crystal, space group, theory, remark, result, experiment
film of LaOCl(001) on WSe₂(0001), -, r2SCAN+rVV10, -, work of separation 0.250 J/m²; shortest distance across 3.48 Å; interface dipole -0.0208 eV, -
P42/mnm GeO2(101) on I41/a SrWO4(101), -, r2SCAN+rVV10, -, work of separation 0.610 J/m²; shortest distance across 1.91 Å; interface dipole 1.51 eV, -
film of ZrN(100) on NiTe₂(0001), -, r2SCAN+rVV10, -, work of separation 1.47 J/m²; shortest distance across 2.99 Å; contact potential -2.46 eV, -
F-43m ZnSe(100) on P21/c ZnAs2(100), -, r2SCAN+rVV10 with HSE06 band edges, -, valence offset (film less substrate) -0.502 eV; conduction offset (film less substrate) 0.959 eV, -
film of PbF₂(111) on Rb₂PtCl₆(111), -, r2SCAN+rVV10, -, work of separation 0.342 J/m²; shortest distance across 2.66 Å; interface dipole 0.427 eV, -
film of PbS(100) on Hf₂N₂S(0001), -, r2SCAN+rVV10, -, work of separation 0.676 J/m²; shortest distance across 2.63 Å; interface dipole -0.985 eV, -
film of t-ZrO₂(101) on V₂O₅(001), -, r2SCAN+rVV10, -, work of separation 0.510 J/m²; shortest distance across 2.32 Å; interface dipole 0.0733 eV, -
Ga₀.₃₁₂₅Al₀.₆₈₇₅N/AlN heterojunction on a (10−10) Al₀.₄₇Ga₀.₅₃N substrate, -, HSE06 with spin–orbit coupling, -, electron barrier from the first layer into the second 0.463 eV; calculated first layer's gap 4.62 eV; calculated second layer's gap 5.45 eV, -
cadmium diarsenide (CdAs₂), No. 98, r2SCAN+rVV10, -, bulk modulus 48 GPa, -
film of MgF₂(100) on CsH(100), -, r2SCAN+rVV10, -, work of separation 0.415 J/m²; shortest distance across 1.96 Å; interface dipole 3.35 eV, -
Pd(001)/MgGa₂O₄(001), -, r2SCAN+rVV10 with HSE06 band edges, -, electron barrier 1.90 eV, -
"Pm-3m FeCo(110) on Pnma LaGaO3(001), fit 2", -, r2SCAN+rVV10 with HSE06 band edges, this method failed a lab check: a barrier's change between two metals on one substrate, electron barrier 1.90 eV; hole barrier 3.61 eV, -
Pt(110) contact on Si₃Ge(112) [diamond structure (110)], -, r2SCAN+rVV10 with HSE06 band edges, this method failed a lab check: a barrier's change between two metals on one substrate, electron barrier 0.592 eV; hole barrier 0.233 eV, -
film of Sr₂NI(10-14) on BaSi₂O₅(100), -, r2SCAN+rVV10, -, work of separation 0.599 J/m²; shortest distance across 2.62 Å; interface dipole 1.59 eV, -
"Fd-3m YPt2(110) on P63/mmc K3Sb(0001), fit 2", -, r2SCAN+rVV10 with HSE06 band edges, this method failed a lab check: a barrier's change between two metals on one substrate, electron barrier -0.424 eV; hole barrier 1.29 eV, -
film of LiCl(100) on Si(100), -, r2SCAN+rVV10, -, work of separation 0.299 J/m²; shortest distance across 2.32 Å; interface dipole -1.14 eV, -
Pcca BiGaO3(010) on Cmc21 Zn2PN3(100), -, r2SCAN+rVV10, -, work of separation 0.815 J/m²; shortest distance across 1.95 Å; interface dipole -1.64 eV, -
GaAs/ZnSe heterojunction on a (110) Ge substrate, -, HSE06 with spin–orbit coupling, this method failed a lab check: barrier for electrons, electron barrier from the first layer into the second 0.0566 eV, "the interface of ZnSe with GaAs: conduction band offset 0.26 eV (in size, (001) face, ZnSe on GaAs(001), Zn-rich interface, photoemission)"
Ta/InAs(110), -, r2SCAN, -, interface energy 0.0604 J/m², -
Co₂MnSi(110) contact on ZnSe(110), -, r2SCAN+rVV10 with HSE06 band edges, this method failed a lab check: a barrier's change between two metals on one substrate, electron barrier 0.134 eV; hole barrier 2.21 eV, -
film of KI(100) on ScTaO₄(010), -, r2SCAN+rVV10, -, work of separation 0.655 J/m²; shortest distance across 2.81 Å; interface dipole -0.714 eV, -
film of Pt(111) on MgTi₂O₅(001), -, r2SCAN+rVV10, -, shortest distance across 2.02 Å; interface dipole 0.935 eV, -
Be on amorphous SiO₂, -, r2SCAN with HSE06 band edges, a learned potential made the glass; doubtful, hole barrier 5.46 eV, -
C2/m CuAl(11-2) on Pnma P2O5(100), -, r2SCAN+rVV10 with HSE06 band edges, this method failed a lab check: a barrier's change between two metals on one substrate, electron barrier 0.506 eV; hole barrier 7.10 eV, -
SnSe2 on GeS, -, r2SCAN+rVV10 with HSE06 band edges, this method failed a lab check: barrier for holes, hole barrier from the lower sheet into the upper 0.849 eV, -
"ZnTe(110) deposited on RbH(110), coincidence cell 3", -, r2SCAN+rVV10 with HSE06 band edges, -, valence offset (film less substrate) 1.93 eV; conduction offset (film less substrate) 0.0639 eV, -
film of Co₂FeAl(100) on SrSnO₃(010), -, r2SCAN+rVV10, -, shortest distance across 1.91 Å; interface dipole 0.150 eV, -
"F-43m ZnS(110) on P42/mnm TiO2(110), fit 2", -, r2SCAN+rVV10, -, work of separation 0.268 J/m²; shortest distance across 2.11 Å; interface dipole 0.580 eV, -
"film of InPS₄(100) on MgF₂(100), coincidence cell 2", -, r2SCAN+rVV10, -, work of separation 0.165 J/m²; shortest distance across 2.61 Å; interface dipole -0.607 eV, -
GaSb₀.₇₅As₀.₂₅/GaAs heterojunction on a (110) In₀.₃₁₂₅Ga₀.₆₈₇₅As substrate, -, HSE06 with spin–orbit coupling, -, electron barrier from the first layer into the second -0.378 eV; hole barrier from the first layer into the second 0.750 eV; calculated first layer's gap 0.480 eV; calculated second layer's gap 0.852 eV, -
"ZnIn₂Se₄(100) deposited on ZnSe(100), coincidence cell 2", -, r2SCAN+rVV10 with HSE06 band edges, -, valence offset (film less substrate) -0.126 eV; conduction offset (film less substrate) -0.652 eV, -
Au(100) contact on Ba₂PbO₄(001), -, r2SCAN+rVV10 with HSE06 band edges, this method failed a lab check: a barrier's change between two metals on one substrate, electron barrier 0.215 eV; hole barrier 2.19 eV, -